Computed values

r²SCAN run on Ba₃InRh₂O₉ (P6₃/mmc, no. 194) finished: E_f = -1.99 eV per atom
r2SCAN+rVV10 run on C9H14N3O10S3Sm (P-1) finished: E_f = -0.80 eV per atom